Density: calculated and measured

Ba2Ge2Te5 (Pna21). Calculations give 5.56 g/cm³ with HSE06 and 5.69 g/cm³ with r2SCAN+rVV10. Experiment gives 5.746 g/cm³ (orthorhombic, X-ray density).

Ba3Mn2O8 (R-3m). Calculations give 5.34 g/cm³ with r2SCAN, 5.2 g/cm³ with PBE, 5.32 g/cm³ with HSE06, 5.33 g/cm³ with r2SCAN+U and 5.495 g/cm³ with PBEsol. In the lab it is 5.25 g/cm³.

Mn5C2 (C2/c). Calculations give 6.94 g/cm³ with r2SCAN+rVV10, 8.073 g/cm³ with PBEsol and 6.85 g/cm³ with r2SCAN. In the lab it is 7.36 g/cm³ (X-ray).

LiSi (I41/a). Calculations give 1.9 g/cm³ with PBEsol, 1.87 g/cm³ with r2SCAN, 1.88 g/cm³ with r2SCAN+rVV10 and 1.86 g/cm³ with PBE. In the lab it is 1.852 g/cm³.

TlTe (I4/mcm). Calculations give 8.055 g/cm³ with PBE, 8.46 g/cm³ with r2SCAN+rVV10 and 8.17 g/cm³ with r2SCAN. In the lab it is 8.42 g/cm³ (tetragonal).

NaAlMo2O8 (C2/c). Calculations give 3.66 g/cm³ with r2SCAN and 3.77 g/cm³ with r2SCAN+rVV10. In the lab it is 3.638 g/cm³ (monoclinic, theoretical density from crystal structure).

BiPO4 (P21/m). Calculations give 6.19 g/cm³ with r2SCAN, 6.3 g/cm³ with r2SCAN+D4, 6.06 g/cm³ with HSE06, 6.34 g/cm³ with r2SCAN+rVV10 and 5.94 g/cm³ with PBE. In the lab it is 6.323 g/cm³.

Ca3(PO4)2 (R-3m). Calculations give 3.52 g/cm³ with r2SCAN+rVV10, 3.502 g/cm³ with PBEsol, 3.5 g/cm³ with r2SCANh, 3.48 g/cm³ with r2SCAN and 3.45 g/cm³ with HSE06. In the lab it is 3.447 g/cm³ (γ (tuite), polycrystal, natural mineral, X-ray density for ideal composition, synchrotron X-ray diffraction), 3.452 g/cm³ (γ (tuite structure), synthetic, X-ray density, powder X-ray diffraction), 3.462 g/cm³ (γ (tuite structure), synthetic, directly measured density) and 3.47 g/cm³ (tuite).

rhombohedral NdAl3(BO3)4. Calculations give 4.04 g/cm³ with PBE, 4.16 g/cm³ with HSE06, 4.16 g/cm³ with r2SCAN and 4.18 g/cm³ with r2SCANh. Experiment gives 4.15 g/cm³ (huntite, from lattice constants).

RbClO3 (R3m). Calculations give 3.24 g/cm³ with r2SCAN, 2.863 g/cm³ with PBE, 3.28 g/cm³ with r2SCAN0, 2.99 g/cm³ with HSE06 and 3.249 g/cm³ with PBEsol. Experiment gives 3.184 g/cm³ (293 K).

BaAu2SnS4 (C2221). Calculations give 6.02 g/cm³ with PBE, 6.4 g/cm³ with r2SCAN+rVV10, 6.45 g/cm³ with HSEsol and 6.19 g/cm³ with r2SCAN. In the lab it is 6.34 g/cm³ (orthorhombic, calculated from lattice parameters) and 6.418 g/cm³ (X-ray density).

hexagonal Mg3BN3. Calculations give 2.41 g/cm³ with r2SCAN, 2.35 g/cm³ with PBE, 2.41 g/cm³ with PBE0, 2.41 g/cm³ with derived from the RPA on the volume (on r2SCAN's orbitals) and 2.41 g/cm³ with HSE06. Measurements give 2.39 g/cm³ (hexagonal, Mg3BN3(I), low-pressure phase) and 2.4 g/cm³ (hexagonal, Mg3BN3(I), low-pressure phase, calculated from lattice parameters).